Computed values

Calculations on a Zn atom (bonded to 4 O; 2.79 Å from the defect) at interstitial H (charge +1; as a hydroxyl; nearest metals Ga at 2.4 Å, Ga at 2.4 Å, Zn at 2.4 Å, Ga at 2.7 Å and Zn at 2.8 Å) in a-In–Ga–Zn–O with cation ratio In:Ga:Zn = 1:2:1 with DFT-r2SCAN (remark: not checked against measurements; a learned potential made the glass; without the cell's charged background, about 0.2 eV higher per unit of positive charge; with the core hole its sign may differ) yield an initial-state Zn 1s binding-energy shift (relative to its element's mean in the defect-free film) of 0.14 eV and an initial-state Zn 1s binding-energy shift (relative to the same atom without the defect) of 0.09 eV. Calculations on H interstitial close to the Si(001)/Si4O5N2 interface (1.9 Å from interface 2 in a-Si4O5N2, bonded to 1 N for q = +1 and to 1 Si for q = -1) with DFT-HSE06 (remark: one site in one model; a metastable level; its depth differs with its charge; this method missed its lab check) yield a transition level above valence band of Si (0/-1) of 0.75 eV, a transition level below conduction band of Si (0/-1) of 0.38 eV, a transition level above valence band of amorphous Si4O5N2 (0/-1) of 3.02 eV and a transition level below conduction band of amorphous Si4O5N2 (0/-1) of 2.98 eV. Calculations on an O atom (neighbours Ga at 1.85 Å (which has 4 O), Zn at 1.98 Å (4 O), Zn at 2.00 Å (4 O), Zn at 2.29 Å (4 O); 2.15 Å from the defect) at an O vacancy (charge +2; the missing O was bonded to 1 Ga and 2 Zn; nearest metals Zn at 1.9 Å, Zn at 2.0 Å, Ga at 2.2 Å, Zn at 3.3 Å and Ga at 3.5 Å) in amorphous InGaZnO4 with a low mass density of 5.24 g cm⁻³ with r2SCAN with half a core hole (remark: such values missed their lab check; a learned potential made the glass) yield a shift of the onset of the O K-edge absorption (relative to the same atom without the defect) of 0.04 eV and a shift of the centroid of the O K-edge absorption (relative to the same atom without the defect) of -0.03 eV. Calculations on S trapped at a vacancy of Ni in nickel monosilicide (space group Pnma) with r2SCAN+rVV10 on rescaled r2SCAN geometries (remark: not checked against measurements) yield a log10 of the vacancies per host atom needed to trap half of the S (100 °C) of -28.8, a log10 of the vacancies per host atom needed to trap half of the S (400 °C) of -16.1 and a log10 of the vacancies per host atom needed to trap half of the S (800 °C) of -10.2. With LAK on r2SCAN geometries, we obtain for an O atom (bonded to 3 In and 1 Zn; 3.02 Å from the defect) at an O vacancy (charge +2; the missing O was bonded to 2 In and 2 Ga; nearest metals In at 2.2 Å, In at 2.5 Å, Ga at 2.5 Å, Ga at 2.6 Å and In at 3.0 Å) in a-In–Ga–Zn–O with cation ratio In:Ga:Zn = 2:1:1 (remark: such values missed their lab check; a learned potential made the glass; includes a lasting rearrangement of the glass) a quadrupole coupling C_Q of ¹⁷O of -2.31 MHz. With rev-vdW-DF2, we obtain for a vacancy of S beside a vacancy of S across the layer in free-standing monolayer 2H-WS2 (remark: such values missed their lab check) a transition level above valence band (0/-1) of 1.66 eV, a transition level below conduction band (0/-1) of 0.20 eV and a transition level relative to the vacuum level (0/-1) of -4.27 eV. With LAK on r2SCAN geometries, we obtain for an In atom (bonded to 6 O at 2.17 to 2.38 Å) in a-In–Ga–Zn–O with cation ratio In:Ga:Zn = 2:1:2 (no defects, quench #1) (remark: such values missed their lab check, which had only other elements; a learned potential made the glass) a quadrupole coupling C_Q of ¹¹⁵In of 178 MHz. Calculations on the reaction HfCl4 → HfCl3* + Cl* at a full inhibitor layer of butanoic acid (bound by nPrCOOH → C4H7O2* + ½ H2; 6.3 per nm²) on clean Ru(0001) (lateral cell area: 1.57 nm²) with optB88-vdW//r2SCAN+rVV10 (remark: not checked against measurements; from a constrained structure, not a true saddle; the inhibitors move aside, over an unknown barrier) yield a transition-state energy (relative to the separated reactants) of 2.88 eV, an activation barrier (from the adsorbed state) of 3.33 eV and a shift of the transition-state energy by the inhibitor (inhibited less uninhibited surface, each at its best site) of 5.12 eV. Calculations on the reaction N(CH3)2* → CH3NCH2* + H* on C54-TiSi2(111) with non-spin-polarized r2SCAN+rVV10//rev-vdW-DF2 (remark: the same calculation in rev-vdW-DF2 missed its lab check; these minima needn't be the lowest) yield a forward barrier from the local minimum just before the transition state of 1.286 eV and a reverse barrier from the local minimum just after the transition state of 0.745 eV. Calculations on the gas-phase ligand exchange Rh(CH2CHCHCH2)Cp + AlCl3 → Rh(CH2CHCHCH2)Cl + AlCpCl2 with r2SCAN-D4//ωB97X-D3(BJ) (remark: not checked against measurements) yield a transition-state enthalpy at 298 K (relative to the separated reactants, singlet path, step 1 of 2) of -14.6 kJ/mol. Calculations on B_i migration in diamond-cubic germanium (path: the lowest for long-range travel, charge +1) with DFT-PBEsol (remark: a rival form or path lies close; the same calculation in r2SCAN missed its lab check) yield a lowest principal value of the saddle's elastic dipole less the ground state's orientation average (positive if it expands the crystal) of -1.6 eV, a middle principal value of the saddle's elastic dipole less the ground state's orientation average (positive if it expands the crystal) of -1.6 eV and a highest principal value of the saddle's elastic dipole less the ground state's orientation average (positive if it expands the crystal) of 4.7 eV. Calculations on the band of the rock of OH2 bonded to Zr (mixed with the wag of OH2 bonded to Zr; bend of OH bonded to two Zr; one mode per cell) on hydroxylated m-ZrO2(-111) surface (coverages in nm⁻²: terminal OH 2.3, bridging OH 2.3, H2O 2.3) (lateral cell size 1.3 nm²) with DFT-PBEsol (remark: such values missed their lab check in r2SCAN+rVV10) yield a harmonic wavenumber of 698 cm-1. Calculations on an O atom (bonded to 2 In and 2 Zn; 3.05 Å from the defect) at interstitial H (charge -1; as a hydroxyl; nearest metals Ga at 2.5 Å, In at 2.8 Å, Zn at 2.8 Å, Zn at 3.2 Å and Ga at 3.3 Å) in a-In–Ga–Zn–O with cation ratio In:Ga:Zn = 3:1:2 with LAK on r2SCAN geometries (remark: such values missed their lab check; a learned potential made the glass; it may ionize in a larger cell; metals trap two of the electrons, and in HSE06 such forms are almost never as stable as charge +1) yield a quadrupole coupling C_Q of ¹⁷O of -2.02 MHz. With rev-vdW-DF2, we obtain for NHN adsorbed on Mo(321) a net Bader charge on the adsorbate of -1.37 e, a work function change on adsorption (one adsorbate per 1.11 nm²) of -0.20 eV and a highest harmonic wavenumber of the adsorbate of 3256 cm-1. Calculations on a MIM capacitor stack with an amorphous HfO2 dielectric and W(110) electrodes (interface no. 1) with DFT-r2SCAN (remark: one small model of the interface; the same calculation in HSE06 failed its lab check) yield an electron barrier from the Fermi level to the oxide's CBM of 1.22 eV. Calculations on Hf0.75Zr0.25O2 in the antipolar orthorhombic phase, space group Pbca (No. 61) (zero stress, one Hf24Zr8O64 special quasirandom structure (SQS)) with DFT-PBEsol yield a shortest edge of the pseudocubic cell of 4.999 Å, a middle edge of the pseudocubic cell of 5.052 Å and a longest edge of the pseudocubic cell of 5.226 Å.